O(ads) on Ru(0001) carrying 1.3 preadsorbed hfac ligands per square nanometre, 1.59 nm² cell, hfac: hexafluoroacetylacetonate | r2SCAN+rVV10//rev-vdW-DF2 (remark: the same calculation in rev-vdW-DF2 missed its lab check on clean surfaces; the clean surface's cell may differ in width) | E_ads − E_ads(clean surface), positive if weaker: -0.05 eV